First-principles data

| compound | space group | functional | shear modulus G [GPa] | modulus of elasticity [GPa] |
|---|---|---|---|---|
| Co6Si2B | P-62m, no. 189 | r2SCAN | 100 | 263 |
| PdAs | P-3m1, no. 164 | r2SCAN | 19 | 54 |
| HgPd3Hf2 | P4mm, no. 99 | r2SCAN | 57 | 154 |
| La7GeP5 | Cmcm, no. 63 | r²SCAN+rVV10 | 35 | 90 |
| Ti3Mn2O8 | C2/m, no. 12 | r²SCAN+U | 40 | 110 |
| Li2MoO4 | R-3 | r2SCAN | 18 | 48 |
| ScNi2In2 | P-3m1 | r²SCAN+rVV10 | 56 | 145 |
| Ta2LaO6 | C2/m, no. 12 | r2SCAN | 65 | 169 |
| KCu2TaSe4 | Ama2 | r²SCAN+rVV10 | 12 | 32 |
| Co3MnB4 | Pm, no. 6 | r2SCAN | 142 | 363 |
| In5KS8 | C2/m, no. 12 | r²SCAN+rVV10 | 20 | 52 |
| Cd4CaLi8 | I4/mmm, no. 139 | r2SCAN | 12 | 32 |